Simulation summary

Calculations on CH₃CC* → CH₂CC* + H* on the Al-terminated θ-CuAl₂(001) surface with harmonic transition-state theory on r²SCAN+rVV10//rev-vdW-DF2 (remark: the same calculation in rev-vdW-DF2 missed its lab check on barriers; the surface itself rearranges) yield a log10(k1/s⁻¹), forward step, T = 200 °C of 2.2, a log10(k1/s⁻¹), forward step, T = 300 °C of 4.2, a log10(k1/s⁻¹), forward step, T = 400 °C of 5.6 and a log10 of the site-normalized backward rate constant in s⁻¹ at unit coverages, 300 °C of 4.5.
With harmonic transition-state theory on rev-vdW-DF2, we obtain for the reaction CCH2CHC* → CCHCHC* + H* on Rh(211) (remark: this method missed its lab check on barriers) a log10(k1/s⁻¹), forward step, T = 200 °C of 8.0, a log10(k1/s⁻¹), forward step, T = 300 °C of 8.9, a log10(k1/s⁻¹), forward step, T = 400 °C of 9.6 and a log10 of the site-normalized backward rate constant in s⁻¹ at unit coverages, 300 °C of 4.8.
Calculations on the dissociation of adsorbed CHCC into adsorbed CCC and H on the Ni/Si-terminated NiSi(111) surface with harmonic transition-state theory on r²SCAN+rVV10//rev-vdW-DF2 (remark: the same calculation in rev-vdW-DF2 missed its lab check on barriers) yield a log10(k1/s⁻¹), forward step, T = 200 °C of -4.4, a log10(k1/s⁻¹), forward step, T = 300 °C of -1.3, a log10(k1/s⁻¹), forward step, T = 400 °C of 1.0 and a log10 of the site-normalized backward rate constant in s⁻¹ at unit coverages, 300 °C of 3.2.
Calculations on the reaction Ni(CH2CHCH2)2* + H* → Ni(CH2CHCH2)* + CH3CHCH2* on Ni-terminated δ-Ni2Si(100) (axes b < a < c) with harmonic transition-state theory on RPBE//rev-vdW-DF2 (remark: the barrier may be far too high, as the path may not begin at the reactant's lowest pose) yield a log₁₀(k1/s⁻¹), forward step, per site with θ = 1 for each adsorbed reactant, T = 200 °C of 5.8, a log₁₀(k1/s⁻¹), forward step, per site with θ = 1 for each adsorbed reactant, T = 300 °C of 7.1, a log₁₀(k1/s⁻¹), forward step, per site with θ = 1 for each adsorbed reactant, T = 400 °C of 8.0 and a log10 of the site-normalized backward rate constant in s⁻¹ at unit coverages, 300 °C of -1.4.